Computed values

We ran SevenNet-l3i5 (machine-learned potential) on La₂Pt₂Ga₃Ge₃ (space group No. 5) and found that its formation energy is -0.81 eV per atom.
When a Mg dopant on a Zn site (MgZn) (site 2 of 2) in CdHg₃Zn₂S₆ (space group No. 156) (1 in every 6 substituted) is calculated with WC (remark: doubtful: it includes the strain energy of another functional's geometry), the substitution energy is -1.49 eV.
When a Cl dopant on an O site (ClO) in La₃SnO (space group No. 166) (1 in every 7 substituted) is calculated with r²SCAN, the lattice constant a is 7.229 Å, the lattice constant c is 8.841 Å, the mean distance from the doped site to its 6 nearest neighbours is 2.727 Å and the change in volume per atom is 2.937 %.
We ran GGA-PBEsol on the (110) surface of Fe5Pt2PdNi2 (space group Pmmm) (8.5 Å film) (remark: doubtful) and found that its spin polarisation near the Fermi level is -59.36 %.
When a Tl dopant on a Cd site (TlCd) in CdIn₂O₄ (space group No. 141) (1 in every 4 substituted) is calculated with vdW-DF-cx, the computed widest gap near the Fermi level is 0.370 eV and the computed gap between filled and empty levels is 0.000 eV.
We ran PBEsol+SOC on a Mo dopant on an Al site (MoAl) in AlSb (space group No. 216) (1 in every 16 substituted) and found that its net spin moment of the cell is 1 μB, its largest spin moment on one atom is 0.828 μB and its largest orbital moment on one atom, in size is 0.007 μB.
When Sb substituting for Se in BaYAgSSe2 (space group Cmcm) (1 in 12) is calculated with HSE, the computed gap between filled and empty levels is 0.000 eV.
When the (001) facet of LaIrZn (space group No. 62) (film 12.3 angstroms in thickness) is calculated with optB88-vdW, the work function is 2.82 eV.